Computed values

With scalar-relativistic r2SCAN, we obtain for the Nb–Cs pair (neutral atoms, isolated) (lowest electronic state found, spin-unrestricted) an excess of α over β electrons at an interatomic distance of 0.8 Å of 2, an excess of α over β electrons at an interatomic distance of 0.9 Å of 2, an excess of α over β electrons at an interatomic distance of 1 Å of 2, an excess of α over β electrons at an interatomic distance of 1.1 Å of 2, an excess of α over β electrons at an interatomic distance of 1.2 Å of 2 and an excess of α over β electrons at an interatomic distance of 1.3 Å of 4.

With r2SCAN+rVV10, we obtain for the band of the skeletal bend at Mo bonded to five C and N (mixed with the skeletal bend at C bonded to Mo and O; 2 modes per cell) at the reacting site after the step Mo(CO)6 → Mo(CO)5* + CO on β-Si3N4(0001) with 6.0 NH2 and 6.0 NH per nm² (1.5 nm² cell) (remark: such values missed their lab check in r2SCAN+rVV10; the product may have lower forms) a ν̃_harm of the band's lowest-wavenumber component of 620 1/cm and a harmonic frequency ω of the band's highest-frequency mode of 647 1/cm.

With rev-vdW-DF2, we obtain for cyclo-CCCH₂CHCCCH₂CH adsorbed on Ir(111) a shortest C-Ir distance (adsorbate C, surface Ir) of 2.00 Å and a longest carbon-carbon bond length in the adsorbate of 1.53 Å.

Calculations on a P4mm PbTiO₃(001) ferroelectric capacitor with SrO-terminated SrRuO₃(001) top and bottom electrodes in short circuit (17 cation planes thick, ending in TiO2, cubic perovskite SrRuO3 strained to fit the film, abrupt single-domain model, with Al in place of all the outermost cations at its top interface, polarized toward the top interface, planes counted from the interface that the polarization points away from) with r2SCAN+rVV10 (remark: not checked against measurements) yield a PDOS of cation plane 7 at the Fermi level of 3.2e-06 per eV per cation, a PDOS of cation plane 8 at the Fermi level of 6.7e-06 per eV per cation, a PDOS of cation plane 9 at the Fermi level of 6e-07 per eV per cation, a PDOS of cation plane 10 at the Fermi level of 1.2e-06 per eV per cation, a PDOS of cation plane 11 at the Fermi level of 9.9e-07 per eV per cation and a PDOS of cation plane 12 at the Fermi level of 2.4e-06 per eV per cation.

Calculations on the intermediate in the aqueous cleavage of the Si-O bond of Si(OH)2-O in the ring Si(OH)2O(SiH2O)2 (a cluster model of strained SiO2) by OH⁻ (3 further explicit waters, etchant at 1 mol/L, associative path; at this point: adduct) with B3LYP-D4/C-PCM yield a Si–O distance to the leaving group of 1.690 Å.

Calculations on tetragonal P42/nmc HfO₂ (clamped to the polar phase's (101) plane at 0% biaxial strain, in its own lowest orientation) with r2SCAN+rVV10 (remark: this method missed its lab check) yield an energy above the polar Pca2_1 film of 82.9 meV per formula unit.

Calculations on an isolated pair of neutral Ti and Pt atoms (lowest electronic state found, relative to the separate atoms) with scalar-relativistic Hartree-Fock (remark: not checked against measurements) yield a potential energy of interaction with the atoms 0.3 Å apart of 9624.1 eV, a potential energy of interaction with the atoms 0.35 Å apart of 6441.5 eV, a potential energy of interaction with the atoms 0.4 Å apart of 4410.9 eV, a potential energy of interaction with the atoms 0.45 Å apart of 3097.7 eV, a potential energy of interaction with the atoms 0.5 Å apart of 2236.4 eV and a potential energy of interaction with the atoms 0.6 Å apart of 1240.2 eV.

Calculations on Si substituting for Al at the coincidence interface of Al-terminated θ-CuAl2(001) with TiN(001) (one solute atom per 0.72 nm², matched at 1:4 surface cells, rotated by 0°, TiN strained by 0.3% and 0.3%) with RPBE (remark: not checked against measurements; an idealized interface, with no sites tried inside the TiN; the solute relaxes over 1 Å off that site) yield a solute segregation energy to the energetically preferred site from a substitutional site in bulk CuAl₂ (negative if bound) of 0.05 eV.

With r²SCAN, we obtain for an interstitial H atom neighboring a N-for-O substitution in InGaZnO₄ (indium gallium zinc oxide) [P2/m] (Ga and Zn ordered in rows, charge 0, Cs symmetry, local vibrational mode: the highest of 3, mainly a stretch of N-H) a v = 0 → 1 transition wavenumber in this mode's one-dimensional anharmonic potential of 3384 1/cm, an anharmonic v = 0 → 2 transition wavenumber of 6639 1/cm, an anharmonic fundamental wavenumber with deuterium substituted for hydrogen of 2488 1/cm, a ν(H)/ν(D) (anharmonic) of 1.360 and a (ν_anh − ν_harm)/ν_harm of -3.7 %.

Calculations on gaseous AlOCl (name: chlorooxoaluminium) with binary-encounter-Bethe (BEB) theory on Hartree-Fock orbitals with an ωB97M-V threshold (remark: not checked against measurements) yield a ⟨σ_ion v⟩ for Maxwellian electrons at kT_e = 2 eV of 1.9e-16 m³/s, a ⟨σ_ion v⟩ for Maxwellian electrons at kT_e = 3 eV of 1.6e-15 m³/s, a ⟨σ_ion v⟩ for Maxwellian electrons at kT_e = 5 eV of 1e-14 m³/s and a ⟨σ_ion v⟩ for Maxwellian electrons at kT_e = 10 eV of 5.3e-14 m³/s.

Calculations on an In atom (bonded to 5 O; 3.03 Å from the defect) at interstitial H (charge -1; as H on metal; nearest metals Zn at 1.6 Å, In at 1.9 Å, In at 3.0 Å, Zn at 3.3 Å and Zn at 3.3 Å) in amorphous In-Ga-Zn oxide (In:Ga:Zn = 2:2:1) with r²SCAN (remark: not checked against measurements; a learned potential made the glass; usually not the lowest form at this charge; includes a lasting rearrangement of the glass; without the cell's charged background, about 0.2 eV higher per unit of positive charge; with the core hole its sign may differ) yield an initial-state chemical shift of the In 1s binding energy from its mean in the defect-free film of 0.00 eV and an initial-state chemical shift of the In 1s XPS binding energy from the same atom's defect-free value of 0.22 eV.

Calculations on the reaction C5H7O2* + H* → Hacac at a full inhibitor layer of acetylacetone (enol) (bound by Hacac + OH* → C5H7O2* + H2O; 2.0 per nm²) on amorphous TiO₂ with 4.1 OH/nm² (1.46 nm² cell) with r2SCAN+rVV10 (remark: one patch of a glass that a learned potential made) yield a net Bader charge of the reacting Ti atom at the TS of 2.33 e and a net Bader charge of the reacting H atom at the TS of 0.66 e.

Calculations on the elementary step N₂H₄* → NH₂NH* + H* at the N/Ti-terminated (100) surface of TiN with RPBE//rev-vdW-DF2 (remark: not checked against measurements) yield a ΔE_r (each adsorbed species calculated separately) of 0.30 eV.

Calculations on B2H6 adsorbed on amorphous SiO₂ with 4.1 OH/nm² (1.45 nm² cell) with r2SCAN+rVV10 (remark: one patch of a glass that a learned potential made; the slab has a lower form) yield a change in surface dipole moment per simulation cell upon adsorption (positive when its positive end faces outward) of 0.05 e Å, a ΔE_ZPE of adsorption of 0.03 eV and a harmonic-limit adsorption entropy at 250 °C, 1 bar of -117 J/(mol K).

With rev-vdW-DF2, we obtain for HCOOH adsorbed on the clean Si-Co-Si-terminated CoSi₂(111) surface (coverage 0.91 per nm², intact) (remark: at best metastable, as a reacted form is lower in r2SCAN+rVV10) a shortest adsorbate–surface O–Si distance of 1.88 Å.

Calculations on the gas-phase bond fission of ClNO₂ yielding ClNO + O with r2SCAN-D4//ωB97X-D3(BJ) (remark: not checked against measurements) yield a dissociation energy at 0 K of 3.29 eV.

With r²SCAN, we obtain for an interstitial C atom neighboring an As substitutional in diamond cubic Si (charge -1, Cs symmetry, local vibrational mode: the 2nd highest of 2, mainly a stretch of As-C) a harmonic vibrational wavenumber of 749 1/cm, a harmonic vibrational frequency (64-site supercell, single k-point) of 744 1/cm and a harmonic frequency with ¹³C substituted for ¹²C at the defect C atom of 724 1/cm.

With PBE0-D3(BJ)//ωB97X-D3(BJ), we obtain for gaseous AuF2 (name: gold difluoride) (remark: not checked against measurements; not a one-electron transition, so may not be a spectrum's first strong band) a vertical IP of 12.05 eV.

With rev-vdW-DF2, we obtain for RhCl on Cl-precovered Rh(111) (3.0 Cl/nm²) (1.01 nm² cell) (remark: this method missed its lab check on clean surfaces) a formation energy, ΔE_form, using solid Rh, HCl gas and H₂ gas as references of 0.29 eV and a ΔE_ads relative to the clean surface (positive = weaker adsorption) of 0.06 eV.

Calculations on the gas-phase dissociative electron attachment e⁻ + AsH2(OMe) → AsH(OMe)⁻ + H with PBE0-D3(BJ)//ωB97X-D3(BJ) (remark: not checked against measurements) yield a thermochemical threshold E_th(0 K) of 1.90 eV.

With PBEsol ΔSCF on r2SCAN+rVV10 geometries, we obtain for a surface Ru atom (bonded to H, 6 Al and 4 Ru; level with the adsorbate-free surface's top heavy atom; one of 2 alike) beside reacted Pt(MeCp)Me3 (split into C8H12Pt (on Al and Ru), CH3 (on Al and Ru) and H (on Ru)) on bare RuAl (110) substrate (coverage 1.00 per nm²) (remark: its lab check passed, but had no case like this; other products may be lower) an E_B(Ru 3d5/2) − E_B(substrate Ru 3d5/2) of -0.12 eV.

Calculations on the Ar–Hg pair (neutral atoms, isolated) (lowest electronic state found, relative to the separate atoms) with scalar-relativistic Hartree-Fock (remark: not checked against measurements) yield a potential energy of interaction with the atoms 2.2 Å apart of 2.983 eV, a potential energy of interaction with the atoms 2.4 Å apart of 1.731 eV, a potential energy of interaction with the atoms 2.6 Å apart of 1.019 eV, a potential energy of interaction with the atoms 2.8 Å apart of 0.604 eV, a potential energy of interaction with the atoms 3 Å apart of 0.359 eV and a potential energy of interaction with the atoms 3.25 Å apart of 0.187 eV.

With HSE, we obtain for a Si atom (bonded to 4 O at 1.60 to 1.62 Å; 6.4 Å into the amorphous SiO2 from the interface) in a stack of amorphous SiO₂ on (010) β-Ga₂O₃ (remark: one small model of the interface) a ground-state intrinsic atomic orbital charge q_IAO of Si of 1.85 e.

Calculations on the reaction Al-O + H2O → Al-OH + H-O of one molecule with one Al-O bond in a-Al₂O₃ (at one 1.95 Å bond picked as typical, with the attacked Al bonded to 5 O, and the leaving O to 3 Al at angles of 98° and 121° to the bond) with PBE0-D3(BJ) on r2SCAN+rVV10 geometries (remark: barely checked against measurements; a learned potential made the glass; other bonds change too; probably about 0.2 eV too low, to judge by coupled cluster on molecules; the search is unsure in glasses with a metal; includes the molecule's move from another atom, where it may react more easily) yield an activation energy relative to the molecule's lowest-energy state next to the bond of 2.20 eV.

Calculations on the gas-phase reaction As(OEt)3 → As(OEt)2 + OEt with r2SCAN-D4//PBE0-D3(BJ) (remark: not checked against measurements) yield a bond dissociation enthalpy (BDE) at 298 K of 302.7 kJ/mol.

With HSE, we obtain for an interstitial Si atom in molybdenite (MoS₂) [P6₃/mmc] (remark: a lower state may be missing; a further charge may be stable; this method missed its lab check) a highest stable charge state of 2 e and a lowest thermodynamically stable charge state of -2 e.

Calculations on gaseous VBr3 (name: vanadium tribromide) with ωB97X-D3(BJ) yield an ω_harm (mode 1 of 6, numbered by increasing wavenumber) of 56 1/cm, an ω_harm (mode 2 of 6, numbered by increasing wavenumber) of 61 1/cm, an ω_harm (mode 3 of 6, numbered by increasing wavenumber) of 74 1/cm, an ω_harm (mode 4 of 6, numbered by increasing wavenumber) of 221 1/cm, an ω_harm (mode 5 of 6, numbered by increasing wavenumber) of 367 1/cm and an ω_harm (mode 6 of 6, numbered by increasing wavenumber) of 410 1/cm.

Calculations on the reaction SiBr2Cl2* → SiBr2Cl* + Cl* on Si-terminated C54-TiSi2(111) with harmonic transition-state theory on optB88-vdW//rev-vdW-DF2 (remark: the same calculation in rev-vdW-DF2 missed its lab check on barriers) yield a base-10 logarithm of the forward reaction rate constant in s⁻¹ at 200 °C of 6.6, a base-10 logarithm of the forward reaction rate constant in s⁻¹ at 300 °C of 7.7, a base-10 logarithm of the forward reaction rate constant in s⁻¹ at 400 °C of 8.4, a log10(k_rev/s⁻¹) at 300 °C, per site at unit coverages of 0.7 and a reactive sticking coefficient at 300 °C (log10) of -4.8.

Calculations on F adlayer on the mixed Al/Rh-terminated RhAl(110) surface (1.01 nm² cell) with rev-vdW-DF2 (remark: the surface itself rearranges; may be far too high, as forms that rebuild the surface were set aside) yield a work function at an adsorbate density of 11.9 nm⁻² of 6.58 eV and a mean net charge per adsorbate from Bader analysis, coverage 11.9 per nm² of -0.86 e.

With LAK on r2SCAN geometries, we obtain for an In atom (bonded to 5 O; to 6 O without the defect; 2.07 Å from the defect) at an O vacancy (charge 0; the missing O was bonded to 1 In, 1 Ga and 1 Zn; nearest metals Zn at 1.5 Å, Ga at 1.7 Å, In at 2.1 Å, Ga at 2.9 Å and Zn at 3.5 Å) in amorphous mixed oxide of indium, gallium and zinc in the atomic proportions 2:1:1 (remark: such values missed their lab check, which had only other elements; a learned potential made the glass; the sign means little, as η is near 1) a C_Q(¹¹⁵In) of -195 MHz.

Calculations on a C atom (in C8H8O2Ru; bonded to O and Ru, and to 3 W of the surface; one of 2 alike) of reacted tricarbonyl(1,3-cyclohexadiene)ruthenium (split into C8H8O2Ru (on W) and CO (on W)) on bare W(110) slab (coverage 0.88 per nm²) with PBEsol ΔSCF on r2SCAN+rVV10 geometries (remark: not checked against measurements; other products may be lower) yield a core-level C 1s binding-energy shift (relative to C bonded to O and Ru in gaseous Ru(chd)(CO)3, after adding the adsorbate-free surface's work function) of -3.30 eV.

Calculations on the etch step *TaOF2 + *F → TaOF3(g) (the Ta is an adatom, and takes F from the terrace) on Ta(110) at a terrace loading of 3.3 F/nm² (1.23 nm² cell) with RPBE//r2SCAN+rVV10 (remark: not checked against measurements) yield a desorption energy (E_des) of the gas-phase product of 1.45 eV and an E_des of the product from its lowest-energy adsorbed state found of 1.82 eV.